Al4Ni2PtCo (I4/mmm) by revPBE => density of electronic states g(E) within roughly 0.2 eV on either side of the Fermi level 0.474 states/eV per atom, spin polarisation near the Fermi level -20.22 %, maximum local spin moment 0.875 μ_B
MoCo (R-3m) by DFT-r2SCAN (remark: not the ground state) => density of electronic states g(E) within roughly 0.2 eV on either side of the Fermi level 0.840 states/eV per atom, mean Fermi velocity ⟨v_F⟩ 4.962 10⁵ m/s, spin polarisation near the Fermi level -6.11 %, maximum local spin moment 1.655 μ_B
Hf2CN (R-3m) by revPBE => density of electronic states g(E) within roughly 0.2 eV on either side of the Fermi level 0.224 states/eV per atom
TlCu2Se2 (I4/mmm) by TPSS => density of electronic states g(E) within roughly 0.2 eV on either side of the Fermi level 0.468 states/eV per atom